At the DFT-PBEsol level, trigonal Cd₃Hg₂Zn₃S₈ (P3m1, #156) (at 3 GPa) shows a frequency of the lowest Γ-point optical mode (negative values denote imaginary frequencies) of 14.78 cm^-1.
At the HISS level, monoclinic Ba₄AlGaTe₈ (Pm, #6) shows a calculated E_gap of 0.0 eV.